3R-molybdenum disulfide, Sn_S defect, Wyckoff 3a site, 3-fold coordinated by Mo, mean neighbour distance 2.40 Å by DD-RSH-CAM → classical barrier to nonradiative capture (electron capture at charge 0) 1.22 eV